DFT-PBEsol predicts that NiCuAl in No. 156 has a density of electronic states g(E) within roughly 0.4 eV on either side of the Fermi level of 0.580 states/eV per atom.
DFT-PBEsol gives copper substituting for manganese (Cu$_{\mathrm{Mn}}$) in Mn$_2$AlB$_2$ MAB phase (1 out of 10) a density of electronic states g(E) within roughly 0.4 eV on either side of the Fermi level of 0.493 states/eV per atom, a spin polarization near the Fermi level of 13.73 %, a total spin moment m$_s$ of the cell of 2.204 Bohr magnetons and a largest local magnetic moment (spin contribution) of 0.504 Bohr magnetons.
DFT-r2SCAN predicts that TaW$_2$MoSi$_8$ in No. 10 has a density of electronic states g(E) within roughly 0.4 eV on either side of the Fermi level of 0.223 states/eV per atom.
DFT-r2SCAN gives a neutral vacant boron site (Va$_{\mathrm{B}}$) in MoAlB MAB phase (simulation box of 30 atoms) a density of electronic states g(E) within roughly 0.4 eV on either side of the Fermi level of 0.218 states/eV per atom.
DFT-PBE gives a two-dimensional structure of CoICl a density of electronic states g(E) within roughly 0.4 eV on either side of the Fermi level of 0.826 states/eV per atom, a spin polarization near the Fermi level of -7.96 % and a largest local magnetic moment (spin contribution) of 2.235 Bohr magnetons.
WC gives nitrogen substituting for oxygen (N$_{\mathrm{O}}$) (site 1 of 4) in KLaFeTaO$_6$ in No. 99 (16.7% N substitution) (remark: not the ground state) a density of electronic states g(E) within roughly 0.4 eV on either side of the Fermi level of 0.254 states/eV per atom, a spin polarization near the Fermi level of -34.43 %, a total spin moment m$_s$ of the cell of 3.428 Bohr magnetons and a largest local magnetic moment (spin contribution) of 2.776 Bohr magnetons.
DFT-PBEsol predicts that tungsten substituting for titanium (W$_{\mathrm{Ti}}$) in Ta$_3$TiC$_4$ in No. 221 (25% W substitution) (remark: doubtful) has a density of electronic states g(E) within roughly 0.4 eV on either side of the Fermi level of 0.339 states/eV per atom.
PW91 gives LiLa3Ag4 in Im-3m a density of electronic states g(E) within roughly 0.4 eV on either side of the Fermi level of 0.892 states/eV per atom.
DFT-PBEsol predicts that a neutral copper-on-cobalt antisite defect (Cu$_{\mathrm{Co}}$) in CoCuAl$_2$ in No. 123 (simulation box of 32 atoms) has a density of electronic states g(E) within roughly 0.4 eV on either side of the Fermi level of 0.398 states/eV per atom.
DFT (LDA) gives Al12W2NbTi in Fmmm, No. 69 a density of electronic states g(E) within roughly 0.4 eV on either side of the Fermi level of 0.328 states/eV per atom.
DFT (LDA) predicts that a neutral vacant oxygen site (Va$_{\mathrm{O}}$) (next to 2 Pt and 1 Rh) in RhPtO$_4$ in No. 65 (simulation box of 24 atoms) has a density of electronic states g(E) within roughly 0.4 eV on either side of the Fermi level of 0.657 states/eV per atom.
DFT-r2SCAN predicts that GeSi$_3$C$_3$Sn in No. 8 has a density of electronic states g(E) within roughly 0.4 eV on either side of the Fermi level of 0.072 states/eV per atom.
DFT-PBE predicts that Zn substituting for Si in TiSi in Pnma (under +2.4% of biaxial strain in the (100) plane, 25% Zn) has a density of electronic states g(E) within roughly 0.4 eV on either side of the Fermi level of 0.666 states/eV per atom.
DFT-PBE gives SnGeCSi$_9$ in No. 8 a density of electronic states g(E) within roughly 0.4 eV on either side of the Fermi level of 0.108 states/eV per atom.
DFT-PBE predicts that Ti$_3$Ni$_4$ in No. 148 has a density of electronic states g(E) within roughly 0.4 eV on either side of the Fermi level of 0.918 states/eV per atom.
DFT-r2SCAN gives phosphorus substituting for carbon (P$_{\mathrm{C}}$) in TiNbC$_2$ in No. 166 (1 out of 14) a density of electronic states g(E) within roughly 0.4 eV on either side of the Fermi level of 0.322 states/eV per atom.
DFT (LDA) predicts that As substituting for Sb (next to 3 Ga and 1 In) in CuPt-ordered InGaSb2 in R3m (1 in 14) has a density of electronic states g(E) within roughly 0.4 eV on either side of the Fermi level of 0.061 states/eV per atom.
PBE+D3 predicts that tin substituting for phosphorus (Sn$_{\mathrm{P}}$) in InAlPSb in No. 160 (1 out of 7) has a density of electronic states g(E) within roughly 0.4 eV on either side of the Fermi level of 0.130 states/eV per atom.
optB88-vdW gives Zr substituting for Hf in HfTi3Si4 in Pm (1 in 4) a density of electronic states g(E) within roughly 0.4 eV on either side of the Fermi level of 0.399 states/eV per atom.
DFT (LDA) gives Hf$_6$CN$_5$ in No. 12 a density of electronic states g(E) within roughly 0.4 eV on either side of the Fermi level of 0.265 states/eV per atom.
PW91 gives a neutral Li vacancy in LiC6 in P6/mmm (under -3% of biaxial strain in the (0001) plane, 42-atom cell) a density of electronic states g(E) within roughly 0.4 eV on either side of the Fermi level of 0.161 states/eV per atom.
rVV10 predicts that phosphorus substituting for sulfur (P$_{\mathrm{S}}$) (site 1 of 4) in NbWS$_2$Se$_2$ in No. 6 (12.5% P substitution) has a density of electronic states g(E) within roughly 0.4 eV on either side of the Fermi level of 0.547 states/eV per atom.
revTPSS predicts that a neutral vacant titanium site (Va$_{\mathrm{Ti}}$) in cubic Ti$_2$C (simulation box of 24 atoms) has a density of electronic states g(E) within roughly 0.4 eV on either side of the Fermi level of 0.691 states/eV per atom.
DFT-PBE gives lithium substituting for silver (Li$_{\mathrm{Ag}}$) in AgO in No. 131 (12.5% Li substitution) (remark: doubtful: the average over energy may be far from the value at the Fermi level itself, and can even change the other way) a density of electronic states g(E) within roughly 0.4 eV on either side of the Fermi level of 0.474 states/eV per atom.
DFT (LDA) gives a neutral beryllium-on-germanium antisite defect (Be$_{\mathrm{Ge}}$) in BeGePAs in No. 160 (simulation box of 28 atoms) a density of electronic states g(E) within roughly 0.4 eV on either side of the Fermi level of 0.190 states/eV per atom.
vdW-DF-C09 gives Ta$_3$NbC$_3$ in No. 160 a density of electronic states g(E) within roughly 0.4 eV on either side of the Fermi level of 0.331 states/eV per atom.
AM05 predicts that a neutral vacant oxygen site (Va$_{\mathrm{O}}$) in CsO$_2$ in No. 139 (-2% biaxial strain in the (001) plane, 24-atom supercell) has a density of electronic states g(E) within roughly 0.4 eV on either side of the Fermi level of 1.691 states/eV per atom.
DFT-r2SCAN predicts that hafnium substituting for niobium (Hf$_{\mathrm{Nb}}$) in Nb$_2$W$_2$Mo in No. 139 (25% Hf substitution) has a density of electronic states g(E) within roughly 0.4 eV on either side of the Fermi level of 0.648 states/eV per atom.
DFT-PBE predicts that CsVF$_4$ in No. 189 has a density of electronic states g(E) within roughly 0.4 eV on either side of the Fermi level of 0.477 states/eV per atom, a spin polarization near the Fermi level of 100 % and a largest local magnetic moment (spin contribution) of 1.831 Bohr magnetons.
PBE+D3(BJ) gives Si$_7$C$_4$Ge$_3$ in No. 160 a density of electronic states g(E) within roughly 0.4 eV on either side of the Fermi level of 0.230 states/eV per atom.
DFT-PBE predicts that a neutral cobalt-on-gold antisite defect (Co$_{\mathrm{Au}}$) in Zr$_4$CoAu in No. 97 (simulation box of 24 atoms) has a density of electronic states g(E) within roughly 0.4 eV on either side of the Fermi level of 1.336 states/eV per atom.
LAK gives L10 NiCu (remark: doubtful) a density of electronic states g(E) within roughly 0.4 eV on either side of the Fermi level of 1.078 states/eV per atom.